First-principles data

[DFT-r2SCAN] MoCr3Rh4 in I4/mmm (remark: not the ground state; doubtful): magnetization M = 0.77 Bohr magnetons per atom
[DFT-HSE06] Pt₆Ni₂Al intermetallic, (001) film, about 8 Å thick (on the ordered crystal's own axes), with Ir for the outermost Pt (remark: doubtful): magnetization M = 0.57 Bohr magnetons per atom
[DFT-PBEsol] lead ruthenium bismuth oxide (Pb₂RuBiO₆), (001) film, about 8 Å thick (on the ordered crystal's own axes), with Sn for the outermost Pb: magnetization M = 0.24 Bohr magnetons per atom
[DFT-HSE06] MnFeNiGa intermetallic in F-43m, cubic, (110) slab, 8.0 Å film: magnetization M = 1.75 Bohr magnetons per atom
[DFT-HSE06] MnNiSn in P63/mmc: magnetization M = 1.40 Bohr magnetons per atom
[DFT-HSE06] FeAl in Imma, (110) surface, 9.6 Å film: magnetization M = 1.33 Bohr magnetons per atom
[DFT-PBEsol] TaCo₃ intermetallic in P6₃/mmc, hexagonal, (10-10) slab, 8.8 Å film: magnetization M = 0.56 Bohr magnetons per atom
[DFT (LDA)] CrIrGa2 in Fm-3m, (110) surface, 10.7 Å film: magnetization M = 0.80 Bohr magnetons per atom
[DFT-HSE06] Rh2Ni3, (001) film, about 13 Å thick ({110} on the underlying cubic axes), with Co for the outermost Ni: magnetization M = 1.19 Bohr magnetons per atom
[DFT-HSE06] NiCu₄ intermetallic, (110) film, about 8 Å thick ({210} on the underlying cubic axes), with Co for the outermost Cu: magnetization M = 0.65 Bohr magnetons per atom
[DFT-HSE06] sodium samarium telluride (NaSmTe₂) in R-3m, rhombohedral, (11-20) slab, 4.5 Å film: magnetization M = 1.25 Bohr magnetons per atom
[DFT-r2SCAN] Fe₂CoNi₂ intermetallic in R-3m, rhombohedral, (0001) slab, 10.1 Å film: magnetization M = 1.78 Bohr magnetons per atom
[DFT-HSE06] gadolinium boride (GdB₂), (11-20) film, about 8 Å thick, with Sc for the outermost Gd: magnetization M = 1.43 Bohr magnetons per atom
[AM05+U] strontium copper fluoride (Sr₂CuF₈) in C2/m, monoclinic: magnetization M = 0.09 Bohr magnetons per atom
[r2SCAN+D3(BJ)] scandium vanadium oxide (Sc₂V₂O₇) in C2/m, monoclinic, (010) slab, 4.4 Å film: magnetization M = 0.18 Bohr magnetons per atom
[DFT-HSE06] FeCo₃Pd₃ intermetallic in Imm2, orthorhombic: magnetization M = 1.46 Bohr magnetons per atom
[DFT-r2SCAN] TaMn2Ge in Fm-3m, (110) surface, 6.2 Å film: magnetization M = 1.41 Bohr magnetons per atom
[DFT-PBEsol] Zr₂Co₂Sn intermetallic, (100) film, about 11 Å thick (on the ordered crystal's own axes), with Mn for the outermost Co: magnetization M = 0.47 Bohr magnetons per atom
[DFT-PBEsol] CoPtNi₃ intermetallic in I4mm, tetragonal, (110) slab, 3.6 Å film: magnetization M = 0.91 Bohr magnetons per atom
[DFT-HSE06] Nb₅Fe intermetallic in C2/m, monoclinic: magnetization M = 0.13 Bohr magnetons per atom
[DFT-HSE06] chromium silver sulfide (CrAg₃S₄) in Fmm2, orthorhombic: magnetization M = 0.13 Bohr magnetons per atom
[DFT-HSE06] Fe₂Ir intermetallic in Cmcm, orthorhombic, (001) slab, 8.0 Å film (remark: not the ground state): magnetization M = 2.34 Bohr magnetons per atom
[HISS] ErTl intermetallic in Pm-3m, cubic: magnetization M = 1.63 Bohr magnetons per atom
[DFT-r2SCAN] GdSeO₃Cl in Pnma, orthorhombic, (010) slab, 7.0 Å film: magnetization M = 1.17 Bohr magnetons per atom